Calculated properties

amorphous SiO<sub>2</sub> surface bearing 4.1 OH groups per nm², reaction O-[C4H12NSi]* + MoCl5 → O-MoCl4* + [C4H12NSi]Cl at a full inhibitor layer of bis(dimethylamino)dimethylsilane (bound by SiMe2(NMe2)2 + H* → SiC4H12N* + C2H7N; 2.1 per nm²), in-plane cell area 1.45 nm², pressure of the gas 10 Pa by transition-state theory on HSE06-D3(BJ)//r2SCAN+rVV10 (remark: not checked against measurements; one patch of a glass that a learned potential made; the slab has a lower form; with estimated vibrations) => log10 k<sub>fwd</sub> (k<sub>fwd</sub> in s⁻¹, adsorbed reactant) at 400 °C -7.1